First-principles data

At the r2SCAN level, Fe(OH)2F (Cc) shows a largest local moment of 3.87 μB.